Crystal	Symmetry	System	Method	Remark	Result
zinc(II) selenide	F$\bar{4}$3m	CTB on (111), rotational twin, n-type, carrier concentration 2×10^20 cm^-3	r2SCAN	not checked against measurements	planar fault energy 10.1 mJ/m²
gas-phase reaction e + WO$_{2}$(OH)$_{2}$ → OH⁺ + WO$_{2}$(OH) + 2e	-	-	CCSD(T)//ωB97X-D3(BJ)	not checked against measurements	thermochemical threshold E$_{th}$(0 K) 18.01 eV
OH-terminated m-HfO$_{2}$($\bar{1}$11) (terminal OH: 2.3 nm⁻², bridging OH: 2.3 nm⁻²)	-	Cl atom (in Cl5Si2; bonded to Si, and to Hf of the surface; one of 2 alike) of the adsorbed product of the step O-H* + Si2Cl6 → O-Si(SiCl3)Cl2* + HCl (SiCl3 = trichlorosilyl), 0.76 nm⁻² coverage	PBEsol ΔSCF on r2SCAN+rVV10 geometries	not checked against measurements; the product may have lower forms	ΔE$_{B}$(Cl 2p3/2) relative to Si-bonded Cl in Si$_{2}$Cl$_{6}$ gas -2.40 eV
gas-phase reaction ZnCl(SH) → ZnCl + SH	-	-	a collision-limit estimate on ωB97M(2)//PBE0-D3(BJ)	not checked against measurements	maximum possible log10 k∞ at 200 °C, k∞ in s⁻¹ -21.6; maximum possible log10 k∞ at 300 °C, k∞ in s⁻¹ -14.8; maximum possible log10 k∞ at 400 °C, k∞ in s⁻¹ -10.1
amorphous Ga-Zn oxide (Ga:Zn = 1:1)	-	O atom (bonded to 1 Ga and 3 Zn; 3.82 Å from the defect) at interstitial H (charge -1; as a hydroxyl; nearest metals Ga at 2.3 Å, Zn at 2.5 Å, Zn at 2.8 Å, Zn at 2.9 Å and Zn at 3.0 Å)	HSE06 on r2SCAN geometries	such values missed their lab check; a learned potential made the glass; metals trap two of the electrons, and in HSE06 such forms are almost never as stable as charge +1; includes a lasting rearrangement of the glass; the sign means little, as η is near 1	¹⁷O quadrupole coupling C_Q (eQV_zz/h) -3.24 MHz
fluorinated α-Al2O3(0001), with 15.3 bridging F per nm²	-	band of the Al-F stretch of F bonded to two Al (mixed with the skeletal bend at Al bonded to three F and three O; motion of the slab's own bonds; 20 modes per cell), 1.4 nm² cell	r2SCAN+rVV10	-	⟨d⟩ of the stretching bonds 1.758 angstrom; interatomic force constant along the bond axis, from the Cartesian Hessian 12.7 eV/Å²; portion of the band attributable to the stated motion 52 %
CHNCHC* on Co/Si-terminated CoSi(100)	-	-	rev-vdW-DF2	this method missed its lab check	formation energy taking CH$_{4}$(g), NH$_{3}$(g) and H$_{2}$(g) as reference states 4.42 eV
(Ca, Zr) co-doped layered hexagonal GaN with 16.7% Ca and 16.7% Zr on the cation sites, layers held flat	-	zero pressure, one Ga$_{32}$Ca$_{8}$Zr$_{8}$N$_{48}$ SQS	PBEsol	not checked against measurements	energy relative to the wurtzite phase 213.0 meV per formula unit
Si$_{2}$H$_{6}$ on a Ge(100)-(2×1) slab whose dimer atoms each carry one Cl	-	coverage 0.78 × 10¹⁴ cm⁻², molecular state	RPBE-D3//r2SCAN+rVV10	not checked against measurements; at best metastable, as a reacted form is lower in r2SCAN+rVV10	adsorption energy, negative when adsorption is favourable -0.21 eV
amorphous indium gallium zinc oxide with an atomic ratio of In:Ga:Zn = 5:1:6	-	In atom (bonded to 6 O; 3.99 Å from the defect) at interstitial H (charge -1; as a hydroxyl; nearest metals Zn at 2.1 Å, In at 2.4 Å, Zn at 2.5 Å, Zn at 2.6 Å and Zn at 2.9 Å)	HSE06 on r2SCAN geometries	such values missed their lab check, which had only other elements; a learned potential made the glass; the structure isn't a minimum in HSE06; it may ionize in a larger cell; metals trap two of the electrons, and in HSE06 such forms are almost never as stable as charge +1; includes a lasting rearrangement of the glass	nuclear quadrupole interaction constant C_Q(¹¹⁵In) 149 MHz
SiClCH3 adsorbed on Si-terminated ZrSi2(021) (axes c < a < b)	-	-	rev-vdW-DF2	this method missed its lab check	formation energy w.r.t. CH$_{4}$(g) + SiH$_{4}$(g) + HCl(g) + H$_{2}$(g) -1.53 eV
gas-phase dissociation Ge(vinyl)⁺ → Ge⁺ + C2H3	-	-	ωB97M-V//ωB97X-D3(BJ)	not checked against measurements	E$_{diss}$ at 0 K 3.93 eV
isolated Ag⁰–Te⁰ atom pair	-	ΔE = E$_{pair}$ − ΣE_atom, lowest electronic state identified	scalar-relativistic PBE0	not checked against measurements	pair potential V(r) at r = 0.35 Å 9124.6 eV; pair potential V(r) at r = 0.4 Å 6328.0 eV; pair potential V(r) at r = 0.45 Å 4591.7 eV; pair potential V(r) at r = 0.5 Å 3418.0 eV; pair potential V(r) at r = 0.6 Å 1942.8 eV; pair potential V(r) at r = 0.7 Å 1123.2 eV
palladium	Fm$\bar{3}$m	one sulfur atom captured by a single vacancy, exposed to S$_{2}$ gas at 1 bar, equilibrium vacancy population, compound formation suppressed	RPBE on rescaled r2SCAN geometries	not checked against measurements; run without spin, though r2SCAN would give the crystal moments; beyond the dilute limit, so only a formal value	log₁₀ c$_{eq}$ (dissolved S atoms per host atom, T = 100 °C) -0.3; log₁₀ c$_{eq}$ (dissolved S atoms per host atom, T = 400 °C) -1.7
isolated O⁰–Si⁰ atom pair	-	ΔE = E$_{pair}$ − ΣE_atom, lowest electronic state identified	scalar-relativistic Hartree-Fock	not checked against measurements	pair potential V(r) at r = 0.1 Å 8492.0 eV; pair potential V(r) at r = 0.125 Å 5967.1 eV; pair potential V(r) at r = 0.15 Å 4416.7 eV; pair potential V(r) at r = 0.2 Å 2672.2 eV; pair potential V(r) at r = 0.25 Å 1727.7 eV; pair potential V(r) at r = 0.3 Å 1153.2 eV
bare RuAl(110)	-	O atom (bonded to C, and to Ru of the surface; one of 3 alike) of intact adsorbed tricarbonyl(2,3-dimethylbutadiene)ruthenium, coverage 1.00 per nm²	r2SCAN ΔSCF on r2SCAN+rVV10 geometries	its lab check passed, but had no case like this; at best metastable, as a reacted form is lower	O 1s XPS peak position on a Fermi-referenced binding-energy scale calibrated with one measured line 530.92 eV